Simulation summary

PBEsol run on trigonal In2Al4As5Bi (P3m1, #156), under biaxial strain of -0.75% in the (0001) plane finished: theoretical band gap = 0.00 eV
PBEsol+DMFT run on CuIrCoSn (F-43m) finished: largest lasting moment of a d shell in the paramagnet = 0.443 μB, largest instantaneous moment of a d shell = 1.455 μB, mass enhancement of the quasiparticles = 1.663
r²SCAN run on rhombohedral InAlO3 (R3c, #161), under biaxial strain of -1.5% in the (0001) plane finished: strain normal to the (0001) plane = 1.074 %
WC run on monoclinic Ni7Cu2 (C2/m, #12) finished: net moment = 0.40 μB/atom
PET-OMat-S (machine-learned potential) run on trigonal HfSn2S4Se2 (P-3m1, #164) (remark: doubtful: it includes the strain energy of another functional's geometry) finished: energy of formation = -0.74 eV/atom
PBEsol run on rhombohedral CaReF6 (R-3, #148), -0.8% strain applied along the [0001] axis (remark: doubtful: the cell may not be fully relaxed) finished: volume = 17.5 Å³/atom
HSE06 run on Ca4BiTe2Br (Cccm) finished: theoretical band gap = 1.09 eV
optB86b-vdW+SOC run on cubic Fe6AlSnC2 (Fm-3m, #225) finished: density of states within about 0.2 eV of the Fermi level = 1.198 states/eV per atom, largest spin moment on one atom = 0.951 μB, largest orbital moment on one atom, in size = 0.081 μB
HSE06 run on orthorhombic LaMnGe (Pmmn, #59), spin spiral with a rotation angle of 90° (remark: doubtful: it includes the strain energy of another functional's geometry) finished: energy relative to the parallel start = -267.3 meV per Mn atom
HSE06 run on hexagonal K2Au (P6/mmm, #191) finished: density of states within about 0.2 eV of the Fermi level = 0.326 states/eV per atom, mean Fermi velocity = 7.704 10⁵ m/s, elastic constant C11 = 12.50 GPa, elastic constant C12 = 19.13 GPa, elastic constant C13 = 2.13 GPa, elastic constant C33 = 25.08 GPa
r2SCAN+SOC run on tetragonal YFe2Sn2 (I4/mmm, #139) finished: net moment = 1.11 μB/atom
TASK run on trigonal TaPt2S2Se4 (P3m1, #156) finished: density of states within about 0.2 eV of the Fermi level = 0.233 states/eV per atom
LDA run on trigonal InGeS3 (P-31m, #162) finished: energy of formation = -0.53 eV/atom
LDA run on rhombohedral Ta2Cr3Cu (R-3m, #166) finished: density of states within about 0.2 eV of the Fermi level = 0.968 states/eV per atom
r²SCAN run on rhombohedral Y3AsO6 (R-3, #148) finished: shear modulus (Hill average) = 59.23 GPa, Young's modulus (Hill average) = 156.8 GPa, elastic constant C11 = 243.7 GPa, elastic constant C12 = 96.10 GPa, elastic constant C13 = 116.2 GPa
r2SCAN+rVV10 run on monoclinic PtS2F2 (C2/m, #12) finished: mean distance from the Pt site to its 4 nearest neighbours = 2.022 Å